Calculated properties

When HfCoNiSi2 (space group C2/m) is calculated with MACE-MPA-0 (machine-learned potential), the cell volume per atom is 13.6 Å³/atom.
We ran PBEsol on tetragonal niobium monophosphide (space group I4_1md) and found that its cell volume per atom is 15.6 Å³/atom.
When rhombohedral strontium lead telluride (SrPbTe2) (space group R-3m) is calculated with PBE, the cell volume per atom is 37.0 Å³/atom.
When monoclinic In6P2As3Sb (space group Cm) is calculated with GFN1-xTB (tight binding), the cell volume per atom is 28.4 Å³/atom.